{"compound": "NaAg4F5", "space_group": "I4/m", "system": "gap: HSE06, wavelength: 589, thickness: 500", "method": "r2SCAN+rVV10", "calculated Kane energy of the transition across the least direct gap [eV]": 0.00}